DFT results

When a surface Mo atom (bonded to 10 Mo, and to N of the adsorbate; level with the adsorbate-free surface's top heavy atom) beside reacted trisilylamine (split into H7NSi3 (on Mo) and 2 × H (on Mo)) on bare Mo(110) surface (coverage = 0.89/nm2) is calculated with RPBE ΔSCF on r2SCAN+rVV10 geometries (remark: its lab check passed, but had no case like this; other products may be lower), the core-level Mo 3d5/2 binding energy (from the Fermi level, calibrated to one measured line) is 227.78 eV and the core-level Mo 3d5/2 binding-energy shift (relative to the substrate's own line) is -0.12 eV.